DFT results

Ag substituting for Pt in PtPdCuSn (space group I-4m2) (1 in 8) was studied in r2SCAN+rVV10 (remark: doubtful: it includes the strain energy of another functional's geometry), where its substitutional energy equals 1.24 eV. The point defect Si_Ge in Cu2YMg2Ge2 (space group #166) (1-in-14 replacement) was studied in PET-MAD-S 1.6 (machine-learned potential), where its substitutional energy equals 0.06 eV.